Calculated properties

We ran LAK on r2SCAN geometries on an O atom (bonded to 3 In and 1 Zn; 2.88 Å from the defect) at an O vacancy (charge 0; the missing O was bonded to 3 In; nearest metals In at 1.6 Å, In at 2.0 Å, In at 2.4 Å, Zn at 3.1 Å and In at 3.5 Å) in amorphous oxide of In and Zn in the atomic ratio 2:1 (remark: such values missed their lab check; a learned potential made the glass) and found that its quadrupole coupling C_Q of ¹⁷O is -2.26 MHz.

We ran RPBE//rev-vdW-DF2 on the reaction Mo(C6H6)2* + O* → Mo(C6H6)* + cyclo[CH(O)CHCHCHCHCH]* on Mo(321) (remark: an adsorbate's ring lies on the surface, and has nearly left its metal; the barrier may be far too high, as the path may not begin at the reactant's lowest pose; only an estimate, as no saddle converged) and found that its activation barrier from the separately adsorbed reactants is 2.86 eV.

When gaseous NbF5(OH2) (name: aquapentafluoroniobium) is calculated with CCSD(T)//ωB97X-D3(BJ) (remark: not checked against measurements), the vertical ionization energy is 14.32 eV, the adiabatic ionization energy (the cation is rearranged) is 11.80 eV, the vertical electron affinity is 0.68 eV, the adiabatic electron affinity is 1.60 eV and the anion vertical detachment energy is 2.59 eV.

When a pair made of Si at the Ge position and a Ge monovacancy (Si_Ge–V_Ge) in tetragonal GeO2 (charge -2, spin 1, about C1 symmetry, nucleus: O with 3 Ge at 1.88 to 1.93 Å, 2.48 Å from the atom with the most spin) is calculated with r2SCAN on HSE06 geometries, the quadrupole coupling eQVzz/h of ¹⁷O is 6.67 MHz and the net spin on the atom (in its Voronoi cell) is 0.083 electrons.

We ran RPBE on interstitial O at the 104° (2 -3 5)/(-1 0 -1) asymmetric grain boundary in MnP-type NiSi (site ranked 3 of 156 by stability with a machine-learned interatomic potential (1 = most stable), 0.79 solute atoms/nm²) (remark: not checked against measurements; the solute changed the boundary's structure; may depend on the cell's size) and found that its segregation energy from its most stable site in bulk NiSi (negative if bound) is -1.80 eV.

When the Mo(110)/wz-Al0.67Sc0.33N(0001)/Mo(110) heterostructure under short-circuit conditions (8 cation planes thick, ordered alloy with zigzag chains of the rarer cation, bcc Mo strained to fit the film, single domain, with Ga in place of all the outermost cations at its top interface, polarized toward the top interface) is calculated with r2SCAN+rVV10 (remark: not checked against measurements), the out-of-plane electric field in the film (negative if it opposes the polarization) is 6.3 MV/cm.

When a Zn atom (bonded to 5 O; 3.51 Å from the defect) at an O vacancy (charge 0; the missing O was bonded to 2 In and 1 Zn; nearest metals In at 1.7 Å, In at 2.2 Å, Zn at 2.4 Å, In at 3.0 Å and In at 3.1 Å) in amorphous multicomponent oxide with In, Ga and Zn cations in a mole ratio of 2:1:3 is calculated with HSE06 on r2SCAN geometries (remark: such values missed their lab check; a learned potential made the glass), the quadrupole coupling C_Q of ⁶⁷Zn is 7.4 MHz.

When an ordered monolayer of the thiol C12H26S (R-SH → RS* + H*, R = dodecyl, H* on a surface anion) on bare tetragonal SrTiO3(001), SrO-ended (molecules packed at 4.95 per nm², 3 to a cell) is calculated with rev-vdW-DF2 (remark: protons moved, so the layer isn't quite the equation's product), the number of gauche bonds in the tails is 0 per cell, the mean number of bonds to the surface is 2 per molecule and the mean bond length from the molecule's S to the surface's Sr is 3.10 Å.

When a Cl atom (bonded to 2 Zn of the surface; Cl-surface Zn 2.20 to 2.52 Å) of the adsorbed product of the step TiCl3* → TiCl2* + Cl* (earlier: TiCl4 dissociates at its bond to Cl) on pristine wurtzite ZnO(10-10) (surface coverage 0.75 nm⁻²) is calculated with r2SCAN on r2SCAN+rVV10 geometries (remark: the product may have lower forms), the Bader charge of Cl (ground state) is -0.57 e, the Bader charge of Cl (with the core hole, counting its charge) is 0.08 e and the adsorbate's gain of Bader electrons with the core hole (which overstates the charge transfer) is 0.31.

We ran harmonic transition-state theory on optB88-vdW//rev-vdW-DF2 on the splitting of SiH3CH3* into CH3* and SiH3* on the silicon-terminated (10-12) face of TaSi2 already carrying 17.7 adsorbed tantalum atoms per square nanometer (1.53 nm² surface supercell) (remark: the same calculation in rev-vdW-DF2 missed its lab check on clean surfaces' barriers; it may split as it lands; the layer has a lower arrangement that the search missed; the barrier may be too high, as the path starts above the reactants' lowest state) and found that its log10 of the forward rate constant in s⁻¹ (200 °C) is 5.5, its log10 of the forward rate constant in s⁻¹ (300 °C) is 6.8 and its log10 of the forward rate constant in s⁻¹ (400 °C) is 7.8.

We ran r2SCAN+rVV10 on the band of the antisymmetric N-C stretch of CH3 bonded to N (one mode per cell) at the reacting site after the step SiMe3(NMe2) → SiMe3* + NMe2* on bare buckled-dimer Ge(100)-p(2×2) surface (1.3 nm² supercell) (remark: not checked against measurements; the product may have lower forms) and found that its infrared intensity (per cell, field normal to the surface) is 2.3 km/mol.

We ran HSE06 (relaxed in HSE06) on H interstitial in amorphous Sn-Zn-O (Sn:Zn = 1:1) (remark: a learned potential made the glass; not checked against measurements) and found that its standard deviation over sites of the lowest single-hop barrier (charge +1, the proton moves to another O) is 0.23 eV.

We ran r2SCAN on a native O interstitial (O_i) in monoclinic ZrO2 (No. 14) (spin state with total moment 0 μB for defect charge 0 and 1 μB for defect charge -1) (remark: a lower electronic state was found; one charge is never the lowest (negative U); one vibration describes it poorly; from an extrapolated curve; such barriers missed their lab check, and real ones can be far lower) and found that its classical capture barrier from the configuration-coordinate curves (electron capture at charge 0) is 0.14 eV and its Marcus capture barrier (electron capture at charge 0) is 0.03 eV.

We ran RPBE ΔSCF on r2SCAN+rVV10 geometries on a Cl atom (bonded to W, and to 2 Rh of the surface; Cl-W 2.59 Å, Cl-surface Rh 2.49 to 2.52 Å) of intact adsorbed WOCl4 on adsorbate-free Rh (111) facet (surface coverage 1.01 nm⁻²) (remark: its lab check passed, but had no case like this; partly dissociated, with a bond stretched by over 18%; at best metastable, as a reacted form is lower) and found that its core-level Cl 2p3/2 binding energy (from the Fermi level, calibrated to one measured line) is 198.80 eV.

When a pair made of Mg at the Hf position and Ta at the Hf position (Mg_Hf–Ta_Hf) in monoclinic HfO2 (charge 0, spin 1/2, about C1 symmetry, nucleus: Mg with 6 O at 2.01 to 2.25 Å, part of the defect, 2.16 Å from the atom with the most spin) is calculated with r2SCAN on HSE06 geometries (remark: this charge is never the stable one), the quadrupole coupling eQVzz/h of ²⁵Mg is 4.27 MHz and the net spin on the atom (in its Voronoi cell) is -0.004 electrons.

When a pair made of substitutional S and the Ni interstitial (S_Si–Ni_i) in Si (charge 0, Cs symmetry, atom: the defect's S, with 1 Ni and 3 Si as neighbours) is calculated with RPBE at r2SCAN's lattice, the single-atom (Einstein) wavenumber (stiffest axis, with all other atoms held, 64-site cell, one k-point) is 329 cm-1.

We ran rev-vdW-DF2 on solid Ru(C9H15N2Si)2(cod) (C9H15N2Si has SMILES Cc1cc[n-]c(=N[Si](C)(C)C)c1) (molecular crystal, space group C2/c, Z = 4 in the primitive cell) (remark: this method missed its lab check on differences between like compounds; this functional's sublimation energies depend on the pseudopotentials) and found that its static sublimation energy (no vibrations) is 166.6 kJ/mol, its sublimation enthalpy at 298 K (estimated as the static energy minus 2RT) is 161.7 kJ/mol, its energy to separate the crystal into unrelaxed molecules is 174.1 kJ/mol and its energy change of a free molecule on relaxing from its shape in the crystal is -7.5 kJ/mol.

We ran r2SCAN on a Zn atom (bonded to 4 O; to 5 O without the defect; 2.46 Å from the defect) at an O vacancy (charge +2; the missing O was bonded to 4 Zn; nearest metals Zn at 2.0 Å, Zn at 2.1 Å, Zn at 2.3 Å, Zn at 2.5 Å and Zn at 3.3 Å) in amorphous oxide of In and Zn in the atomic ratio 1:5 (remark: not checked against measurements; a learned potential made the glass; includes a lasting rearrangement of the glass; without the cell's charged background, about 0.2 eV higher per unit of positive charge; with the core hole its sign may differ) and found that its initial-state Zn 1s binding-energy shift (relative to its element's mean in the defect-free film) is 0.42 eV and its initial-state Zn 1s binding-energy shift (relative to the same atom without the defect) is 0.52 eV.

We ran HSE06 on a pair made of F at the O position and Fe at the Ga position (F_O–Fe_Ga) in beta-Ga2O3 (charge +1, spin 5/2, on the O site with 3 Ga at a mean 1.91 Å and the Ga site with 6 O at a mean 2.00 Å, about C1 symmetry, nucleus: Ga with 4 O at 1.83 to 1.86 Å, 3.35 Å from the atom with the most spin) (remark: the isotropic part lacks core polarization) and found that its isotropic ⁶⁹Ga hyperfine coupling a is 6.47 MHz and its axial ⁶⁹Ga hyperfine coupling b (A∥ = a + 2b) is 0.88 MHz.

We ran r2SCAN on a pair made of P at the Si position and Y at the Hf position (P_Si–Y_Hf) in zircon-type HfSiO4 (in the q = -2 charge state) (remark: such values missed their lab check) and found that its initial-state O 1s binding-energy shift from the perfect crystal (mean over 2 atoms 3.0 Å from the defect's centre, the higher in value of 2 sorts there) is -0.68 eV, its initial-state Si 2p binding-energy shift from the perfect crystal (one atom 3.1 Å from the defect's centre) is -0.52 eV, its initial-state O 1s binding-energy shift from the perfect crystal (one atom 3.1 Å from the defect's centre) is -0.92 eV, its initial-state O 1s binding-energy shift from the perfect crystal (one atom 3.6 Å from the defect's centre) is -0.92 eV, its initial-state O 1s binding-energy shift from the perfect crystal (one atom 3.9 Å from the defect's centre) is -0.75 eV and its initial-state O 1s binding-energy shift from the perfect crystal (one atom 4.4 Å from the defect's centre) is -0.88 eV.

We ran r2SCAN+rVV10 on one N2 molecule on free-standing monolayer 1H-MoS2 with a vacancy of one Mo and three of its S neighbours (cut from the upper face) (chemisorbed) (remark: the defect has reconstructed, with an atom moved to another site; one such state, which may not be the lowest) and found that its calculated gap between the filled and empty levels at Γ (in a periodic sheet of 77 atoms) is 0.91 eV.

When wurtzite AlN:Mg,Hf (25 cation% Mg, 25 cation% Hf, substituted as whole cation columns along c) (fully relaxed Al24Mg12Hf12N48 supercell) is calculated with LDA (remark: not checked against measurements), the lattice constant a is 3.308 Å and the lattice constant c is 4.882 Å.

When an individual Mn adatom on Cu(111) at +1.5% (tensile) in-plane biaxial strain is calculated with transition-state theory on r2SCAN+rVV10 (remark: not checked against measurements; only a scale, as the barrier is under 3 kT), the rate per path of hopping in the easiest direction (25 °C) is 5e+11 s⁻¹, the rate per path of hopping in the easiest direction (100 °C) is 6.3e+11 s⁻¹, the rate per path of hopping in the easiest direction (250 °C) is 8.2e+11 s⁻¹ and the rate per path of hopping in the easiest direction (400 °C) is 9.5e+11 s⁻¹.

When a pair made of Hf at the In position and Zn at the In position (Hf_In–Zn_In) in bixbyite In2O3 (No. 206) (charge +1, spin 1/2, on the In site with 6 O at a mean 2.19 Å and the In site with 6 O at a mean 2.19 Å, about C1 symmetry, nucleus: In with 6 O at 2.12 to 2.34 Å, 4.77 Å from the atom with the most spin) is calculated with r2SCAN on HSE06 geometries (remark: a lower, rearranged state exists; the isotropic part lacks core polarization), the isotropic ¹¹⁵In hyperfine coupling a is -127 MHz and the axial ¹¹⁵In hyperfine coupling b (A∥ = a + 2b) is 2.16 MHz.